According to HSE06, rhombohedral Ti2ZnGa3 in R-3m (on the lattice of Zr2ZnGa3) has a density of states within about 0.2 eV of the Fermi level of 0.471 states/eV per atom.
According to PBEsol, tetragonal MnFeZn4 in P4/mmm has a density of states within about 0.2 eV of the Fermi level of 0.479 states/eV per atom, a spin polarisation near the Fermi level of -17.05 %, a shear modulus (Hill average) of 48.78 GPa, a Young's modulus (Hill average) of 129.1 GPa, an elastic constant C11 of 225.1 GPa and an elastic constant C12 of 46.20 GPa.
At the MS2 level, rhombohedral HfSiCSn in R3m shows a density of states within about 0.2 eV of the Fermi level of 0.663 states/eV per atom and a mean Fermi velocity of 2.484 10⁵ m/s.
According to r2SCAN, TiNb2Mn3 in P4/mmm (+1% uniaxial strain along [100], other dimensions held) has a density of states within about 0.2 eV of the Fermi level of 0.523 states/eV per atom, a spin polarisation near the Fermi level of -47.89 %, a largest spin moment on one atom of 0.590 μB, an energy relative to the unstrained cell of 1.608 meV/atom and a uniaxial stress, positive in tension of 3.780 GPa.
According to PBEsol, Ca2CuS3 in Immm has a density of states within about 0.2 eV of the Fermi level of 0.112 states/eV per atom.
At the v2-sregTM level, SrRu2GeAs in I4mm (+3% biaxial strain in the (001) plane, other dimensions held) shows a density of states within about 0.2 eV of the Fermi level of 0.493 states/eV per atom.
At the LDA (VWN) level, tetragonal Ti3Zn2Al in P4/mmm shows a density of states within about 0.2 eV of the Fermi level of 1.011 states/eV per atom.
At the optPBE-vdW level, cubic MnPd2Pb in Fm-3m (on the lattice of MnPd2Sn) shows a density of states within about 0.2 eV of the Fermi level of 0.522 states/eV per atom, a mean Fermi velocity of 5.812 10⁵ m/s, a spin polarisation near the Fermi level of -10.74 % and a largest spin moment on one atom of 3.900 μB.
At the HSE06 level, trigonal MgLaCu2Ge2 in P-3m1 (on the lattice of MgLaPd2Ge2) shows a density of states within about 0.2 eV of the Fermi level of 0.340 states/eV per atom.
According to HSEsol+SOC, tetragonal NbZn6Sn in P4/mmm (on the lattice of NbPd6Sn) has a density of states within about 0.2 eV of the Fermi level of 0.300 states/eV per atom.
According to SCAN, trigonal LaScNi2Al2 in P-3m1 has a density of states within about 0.2 eV of the Fermi level of 0.839 states/eV per atom.
According to r2SCAN, cubic Ba3GaO in Pm-3m has a density of states within about 0.2 eV of the Fermi level of 0.936 states/eV per atom.
At the LDA level, trigonal Zr3S2Se2Te2 in P3m1 shows a density of states within about 0.2 eV of the Fermi level of 0.260 states/eV per atom.
According to OFR2, cubic perovskite BaMoO3 in Pm-3m (+1% uniaxial strain along [001]) has a density of states within about 0.2 eV of the Fermi level of 0.381 states/eV per atom, an energy relative to the unstrained cell of 0.469 meV/atom and a uniaxial stress, positive in tension of 1.699 GPa.
At the LDA level, cubic YPd2Sn in Fm-3m shows a density of states within about 0.2 eV of the Fermi level of 0.509 states/eV per atom and a mean Fermi velocity of 5.033 10⁵ m/s.
According to LDA, Mo2PtAg in Pmm2 has a density of states within about 0.2 eV of the Fermi level of 0.578 states/eV per atom and a mean Fermi velocity of 3.860 10⁵ m/s.
At the HSE06 level, cubic MgCu4Al in F-43m (on the lattice of MgCu4In) shows a density of states within about 0.2 eV of the Fermi level of 0.408 states/eV per atom.
At the optB88-vdW level, tetragonal TaW2Mo5 in I4/mmm shows a density of states within about 0.2 eV of the Fermi level of 0.516 states/eV per atom.
At the PBEsol level, LaSn2Ge2 in P-3m1 (on the lattice of LaGa2Ge2) shows a density of states within about 0.2 eV of the Fermi level of 0.576 states/eV per atom, a Drude plasma energy (mean over directions) of 5.361 eV, a Drude plasma energy (in the basal plane) of 5.179 eV, a Drude plasma energy (along c) of 5.708 eV, a resistivity times mean free path, ρλ (mean over directions) of 12.48 10⁻¹⁶ Ω m² and a resistivity times mean free path, ρλ (in the basal plane) of 13.09 10⁻¹⁶ Ω m².
According to PBEsol, hexagonal Ta3In3Al2 in P-62m has a density of states within about 0.2 eV of the Fermi level of 0.489 states/eV per atom, a shear modulus (Hill average) of 46.22 GPa, a Young's modulus (Hill average) of 123.9 GPa, an elastic constant C11 of 151.4 GPa, an elastic constant C12 of 108.0 GPa and an elastic constant C13 of 105.8 GPa.
According to TM, CaLiAl in P-62m (remark: doubtful) has a density of states within about 0.2 eV of the Fermi level of 0.995 states/eV per atom.
According to PBEsol, Co2Zn2Ge in P-3m1 (-2.4% uniaxial strain along [11-20]) has a density of states within about 0.2 eV of the Fermi level of 0.622 states/eV per atom, an energy relative to the unstrained cell of 4.070 meV/atom and a uniaxial stress, positive in tension of -3.967 GPa.
At the optB88-vdW level, rhombohedral MoV2S6 in R-3 (+1.6% uniaxial strain along [11-20]) shows a density of states within about 0.2 eV of the Fermi level of 0.673 states/eV per atom.
According to HSE12s, hexagonal Sc4InSiC2 in P-6m2 (on the lattice of Sc4InGeC2) has a density of states within about 0.2 eV of the Fermi level of 0.228 states/eV per atom.
According to mBEEF, TiNb2RuN4 in Pmm2 has a density of states within about 0.2 eV of the Fermi level of 0.319 states/eV per atom.
According to TASK, tetragonal LaFe2Ge2 in I4/mmm (-0.8% uniaxial strain along [100]) has a density of states within about 0.2 eV of the Fermi level of 0.669 states/eV per atom.
According to MS-PBEl, orthorhombic WMo2 in Cmcm has a density of states within about 0.2 eV of the Fermi level of 0.540 states/eV per atom.
According to PBEsol, tetragonal MgGa4 in I4/m has a density of states within about 0.2 eV of the Fermi level of 0.418 states/eV per atom, a Drude plasma energy (mean over directions) of 9.419 eV, a Drude plasma energy (in the basal plane) of 9.285 eV, a Drude plasma energy (along c) of 9.682 eV, a resistivity times mean free path, ρλ (mean over directions) of 7.343 10⁻¹⁶ Ω m² and a resistivity times mean free path, ρλ (in the basal plane) of 7.340 10⁻¹⁶ Ω m².
At the rSCAN level, tetragonal TiCu2Al3 in P4/mmm shows a density of states within about 0.2 eV of the Fermi level of 0.360 states/eV per atom.
At the HSE06 level, rhombohedral Mg2Sn3 in R-3m (on the lattice of Mg2In3) (remark: doubtful) shows a density of states within about 0.2 eV of the Fermi level of 0.379 states/eV per atom.
At the SCAN level, trigonal InB2P2Sb in P3m1 shows a density of states within about 0.2 eV of the Fermi level of 0.080 states/eV per atom.
According to WC, tetragonal RuSn2 in I4/mcm (-2% biaxial strain in the (110) plane) has a density of states within about 0.2 eV of the Fermi level of 0.688 states/eV per atom.